According to r2SCAN, HfGeSi2O8 (Immm, no. 71) has a V/N of 9.4 Å3/atom.